First-principles data

MgGeO2 (P4mm) (at 3 GPa) was studied in GLLB-SC, where its calculated energy band gap equals 2.86 eV. GaHF2 (P4/mmm) (on the lattice of ScHF2) was studied in PBE0, where its calculated energy band gap equals 1.77 eV.